compound, space group, theory, phonon energy below which half of the resistivity at 77 K lies [meV]
Ir3Si, I4/mcm, r2SCAN meta-GGA, 15